Simulation summary

ωB97X-D3(BJ) gives the oxidative addition reaction Co(CO)3 + N2H4 → Co(NH2)2(CO)3 in the gas phase a q_Hirshfeld(Co) in the first reactant of 0.06 e, a N-N bond length (reacting bond, second reactant) of 1.42 Å, a Mayer bond order of the reactive nitrogen–nitrogen bond in reactant 2 of 1.08 and a Hirshfeld charge q(N) at the reaction centre of the second reactant of -0.23 e.

ωB97X-D3(BJ) gives the gas-phase oxidative addition CoCp(CO) + NH3 → CoH(NH2)Cp(CO) a q_Hirshfeld(Co) in the first reactant of 0.15 e, a N–H interatomic distance for the bond undergoing reaction in the second reactant of 1.01 Å, a Mayer bond index for the N-H bond that reacts in the second reactant of 1.00 and a N Hirshfeld charge (reactant 2) of -0.33 e.

ωB97X-D3(BJ) gives the oxidative addition reaction CoCl2 + NH3 → CoH(NH2)Cl2 in the gas phase a q_Hirshfeld(Co) in the first reactant of 0.44 e, a N–H interatomic distance for the bond undergoing reaction in the second reactant of 1.01 Å, a Mayer bond index for the N-H bond that reacts in the second reactant of 1.00 and a N Hirshfeld charge (reactant 2) of -0.33 e.

ωB97X-D3(BJ) predicts that the gas-phase reaction CoCp(CO) + Si(OH)(OSiH3)3 → CoH(OSi(OSiH3)3)Cp(CO) (second reactant: a molecular model of a lone silanol; surface modeled: silica) has a q_Hirshfeld(Co) in the first reactant of 0.15 e, a H–O interatomic distance for the bond undergoing reaction in the second reactant of 0.96 Å and a Mayer bond index for the H-O bond that reacts in the second reactant of 0.93.